First-principles data

We ran DFT-PBEsol on Ta2Nb5MoAsP7 (Cm) (close pair) and found that its interaction energy of the pair (negative for attraction) is 0.062 eV.
When triclinic Y₃Sc₂AlPN₅ (P1) (far pair) is calculated with hybrid DFT (HSE06) (remark: doubtful: it includes the strain energy of another functional's geometry), the interaction energy of the pair (negative for attraction) is 0.364 eV.
When cubic Na₉Li₆Mg (Pm3̄m) (far pair) is calculated with DFT-PBEsol (remark: doubtful: the cells may differ in a second way, such as a distortion that only some of them made, so their differences needn't come from the stated change), the interaction energy of the pair (negative for attraction) is -0.040 eV.
When monoclinic MgCd₇Se₄Te₄ (Cm) (middle pair) is calculated with DFT (LDA) (remark: doubtful: it includes the strain energy of another functional's geometry), the interaction energy of the pair (negative for attraction) is 0.091 eV.
We ran PET-OMat-S (machine-learned potential) on orthorhombic La₂Nb₂₅C₂₇ (Immm) (close pair) and found that its interaction energy of the pair (negative for attraction) is -0.503 eV.
We ran DFT-PBEsol on Sr3Ca5LuAs6 (C2/m) (far pair) and found that its interaction energy of the pair (negative for attraction) is -0.038 eV.
When monoclinic Ti₁₁PdIr₄ (Cc) (far pair) is calculated with PET-OMAD-S (machine-learned potential) (remark: doubtful: the cell, or its vacuum, may be too small for this result), the interaction energy of the pair (negative for attraction) is 0.137 eV.
We ran r2SCAN+SOC on monoclinic Sr₂Ca₂La₄In₇Sn (Cm) (middle pair) (remark: doubtful: it includes the strain energy of another functional's geometry) and found that its interaction energy of the pair (negative for attraction) is 0.094 eV.
When trigonal Ta₅CdS₁₂ (P31m) (middle pair) is calculated with r2SCAN-L (remark: doubtful: it includes the strain energy of another functional's geometry), the interaction energy of the pair (negative for attraction) is -1.016 eV.
When Co9PdB4P2 (Cmme) (middle pair) is calculated with MACE-MPA-0 (machine-learned potential), the interaction energy of the pair (negative for attraction) is -0.293 eV.
When triclinic Mg₇ReP₄N₁₂ (P1) (close pair) is calculated with SevenNet-0 (machine-learned potential), the interaction energy of the pair (negative for attraction) is -1.911 eV.